Pca2_1 HfO₂:Mg with 3.12% Mg on the cation sublattice and 1.56% compensating plus 1.56% uncompensated V_O on the O sublattice, zero external stress, one Hf₃₁MgO₆₂ SQS supercell, one domain, index 1 for the long axis and 3 for the polar axis, pointing along P relative to fluorite / DFT-PBEsol (remark: not checked against measurements) / elastic constant C11 370 GPa / elastic constant C22 377 GPa / elastic constant C33 375 GPa / elastic constant C23 127 GPa / elastic constant C13 115 GPa / elastic constant C12 146 GPa
Al- and W-codoped o-HfO₂ (Pca2₁), Al at 6.25% and W at 3.12% of the cation sublattice, zero external stress, one Hf₂₉Al₂WO₆₄ SQS supercell, one domain, index 1 for the long axis and 3 for the polar axis, pointing along P relative to fluorite / DFT-PBEsol (remark: not checked against measurements) / elastic constant C11 328 GPa / elastic constant C22 381 GPa / elastic constant C33 382 GPa / elastic constant C23 126 GPa / elastic constant C13 96 GPa / elastic constant C12 123 GPa
polar orthorhombic (Pca21) HfO₂ with Tm on 6.25% of the cation sites and compensating vacancies on 1.56% of the O sites, zero external stress, one Hf₃₀Tm₂O₆₃ SQS supercell, one domain, index 1 for the long axis and 3 for the polar axis, pointing along P relative to fluorite / DFT-PBEsol (remark: not checked against measurements) / elastic constant C11 374 GPa / elastic constant C22 382 GPa / elastic constant C33 379 GPa / elastic constant C23 129 GPa / elastic constant C13 118 GPa / elastic constant C12 150 GPa
polar orthorhombic (Pca21) ZrO2 with Mg on 6.25% of the cation sites and Ta on 12.5% of the cation sites, stress-free, one quasi-random Zr26Ta4Mg2O64 cell, single domain, axis 1 the long one and 3 along the polarization as counted from fluorite / r²SCAN+rVV10 (remark: not checked against measurements) / elastic constant C11 341 GPa / elastic constant C22 374 GPa / elastic constant C33 367 GPa / elastic constant C23 119 GPa / elastic constant C13 94 GPa / elastic constant C12 130 GPa
Ga- and V-codoped o-ZrO₂ (Pca2₁), Ga at 9.38% and V at 9.38% of the cation sublattice, zero external stress, one Zr₂₆Ga₃V₃O₆₄ SQS supercell, one domain, index 1 for the long axis and 3 for the polar axis, pointing along P relative to fluorite / DFT-PBEsol (remark: not checked against measurements) / elastic constant C11 240 GPa / elastic constant C22 337 GPa / elastic constant C33 342 GPa / elastic constant C23 133 GPa / elastic constant C13 82 GPa / elastic constant C12 105 GPa
polar orthorhombic (Pca21) Hf₀.₇₅Zr₀.₂₅O₂ with Gd on 6.25% of the cation sites and compensating vacancies on 1.56% of the O sites, zero external stress, one Hf₂₃Zr₇Gd₂O₆₃ SQS supercell, one domain, index 1 for the long axis and 3 for the polar axis, pointing along P relative to fluorite / DFT-HSE06 (remark: not checked against measurements) / elastic constant C11 351 GPa / elastic constant C22 395 GPa / elastic constant C33 392 GPa / elastic constant C23 128 GPa / elastic constant C13 105 GPa / elastic constant C12 137 GPa
polar orthorhombic (Pca21) HfO₂ with Y on 12.5% of the cation sites and compensating vacancies on 3.12% of the O sites, with the dopants filling adjacent cation planes in turn, normal to the polar phase's b axis, zero stress, Hf₂₈Y₄O₆₂ supercell, single domain, axis 1 ∥ long axis, axis 3 ∥ P (fluorite reference) / DFT-HSE06 (remark: not checked against measurements) / elastic constant C11 343 GPa / elastic constant C22 391 GPa / elastic constant C33 391 GPa / elastic constant C23 124 GPa / elastic constant C13 99 GPa / elastic constant C12 129 GPa
w-GaN with 2.08% P on the anion sublattice, relaxed lattice, Ga₄₈PN₄₇ simulation cell, single ferroelectric domain / DFT-r2SCAN (remark: not checked against measurements) / elastic constant C11 354 GPa / elastic constant C12 129 GPa / elastic constant C13 92 GPa / elastic constant C33 391 GPa / elastic constant C44 96 GPa
Zn- and W-codoped o-Hf₀.₅Zr₀.₅O₂ (Pca2₁), Zn at 6.25% and W at 6.25% of the cation sublattice, zero external stress, one Hf₁₄Zr₁₄Zn₂W₂O₆₄ SQS supercell, one domain, index 1 for the long axis and 3 for the polar axis, pointing along P relative to fluorite / r²SCAN+rVV10 (remark: not checked against measurements) / elastic constant C11 343 GPa / elastic constant C22 376 GPa / elastic constant C33 370 GPa / elastic constant C23 125 GPa / elastic constant C13 100 GPa / elastic constant C12 133 GPa
Y- and Mo-codoped o-Hf₀.₅Zr₀.₅O₂ (Pca2₁), Y at 12.5% and Mo at 6.25% of the cation sublattice, zero external stress, one Hf₁₃Zr₁₃Y₄Mo₂O₆₄ SQS supercell, one domain, index 1 for the long axis and 3 for the polar axis, pointing along P relative to fluorite / DFT-PBEsol (remark: not checked against measurements) / elastic constant C11 303 GPa / elastic constant C22 343 GPa / elastic constant C33 344 GPa / elastic constant C23 116 GPa / elastic constant C13 94 GPa / elastic constant C12 118 GPa
polar orthorhombic (Pca21) ZrO2 with Sr on 3.12% of the cation sites, compensating vacancies on 1.56% of the O sites and uncompensated vacancies on 3.12% of the O sites, stress-free, one quasi-random Zr31SrO61 cell, single domain, axis 1 the long one and 3 along the polarization as counted from fluorite / DFT-r2SCAN (remark: not checked against measurements) / elastic constant C11 326 GPa / elastic constant C22 352 GPa / elastic constant C33 348 GPa / elastic constant C23 119 GPa / elastic constant C13 103 GPa / elastic constant C12 129 GPa
polar orthorhombic (Pca21) HfO₂ with Pr on 18.8% of the cation sites and compensating vacancies on 4.69% of the O sites, zero external stress, one Hf₂₆Pr₆O₆₁ SQS supercell, one domain, index 1 for the long axis and 3 for the polar axis, pointing along P relative to fluorite / r²SCAN+rVV10 (remark: not checked against measurements; the polar phase is strongly distorted) / elastic constant C11 349 GPa / elastic constant C22 361 GPa / elastic constant C33 357 GPa / elastic constant C23 136 GPa / elastic constant C13 119 GPa / elastic constant C12 136 GPa